Simulation summary

DFT-r2SCAN run on interstitial H near the interface of SiO2 on relaxed Si0.25Ge0.75(001), depth 1.0 Å in amorphous SiO2 measured from interface 2, bonds to 1 Ge and 1 Si in the +1 charge state and to 1 Si in the -1 state (remark: one site in one model; shallow levels aren't counted; its depth differs with its charge) finished: stable charge state at the VBM of Si0.25Ge0.75 = 1 e, q (E_F at Si0.25Ge0.75 CBM) = -1 e